Calculated properties

amorphous Si3N4 with 4.3 NH2 and 4.3 NH per nm², bis(diethylamino)silane adsorbed, 2.33 nm² cell, gas at 10 Pa
functional: transition-state theory on r²SCAN+rVV10
remark: not checked against measurements; one patch of a glass that a learned potential made; the slab has a lower form
log10 of the equilibrium fractional coverage by the intact molecule, ignoring reactions (250 °C): -6.9